Computed values

ZrCu2Ni2Ga in No. 44 | SOGGA (remark: doubtful: the cell and its end members may not have kept one structure) | enthalpy of mixing ΔH_mix from the F-43m end members ZrNi4Ga and ZrCu4Ga: -18.43 meV/atom
ZrCuNi3Ga in No. 160 | r²SCAN (remark: doubtful: the cell and its end members may not have kept one structure) | enthalpy of mixing ΔH_mix from the F-43m end members ZrNi4Ga and ZrCu4Ga: -7.954 meV/atom